Simulation summary

r2SCAN gives CuGa in C2/m a second-order elastic constant C11 of 192 GPa, a second-order elastic constant C12 of 79.5 GPa, a second-order elastic constant C13 of 89.9 GPa, a second-order elastic constant C22 of 199 GPa, a second-order elastic constant C23 of 74.7 GPa and a second-order elastic constant C33 of 157 GPa.
r²SCAN+rVV10 gives CsKSnTe2Se in P-1 a Sn 5p electron count per atom (filled states) of 2.2, a Te 5s electron count per atom (filled states) of 1.8, a mean energy of the filled tellurium 5s states measured from the valence band edge of -10.13 eV, a Te 5p electron count per atom (filled states) of 4.6, a mean energy of the filled tellurium 5p states measured from the valence band edge of -1.39 eV and a Se 4p electron count per atom (filled states) of 4.9.
r2SCAN gives Li7OF5 in Cmcm an electron effective mass m* of 1.00 m₀.
r2SCAN gives CeThN3H in P3m1 an in-plane (ab) electron effective mass of 39 m₀ and a conduction-band effective mass along c of 6.0 m₀.